Computed values

Si dimer terminated by F on the left atom and H on the right at a strain of −2% by GGA-PBE -> steric and strain contribution to the energy 0.14 eV per dimer, ionization energy EI 5.36 eV
BaO₆Si₂Sr [P2₁] by r²SCAN -> theoretical density 4.13 g/cm^3, energy relative to competing phases 36 meV per atom, E_coh per atom 6.24 eV per atom
orthorhombic potassium magnesium chloride by r2SCAN+rVV10 -> formation enthalpy -2.29 eV per atom
4H-silicon carbide by r²SCAN -> formation enthalpy -0.29 eV per atom [experimental value: formation enthalpy = -66.6 kJ/mol (4H)]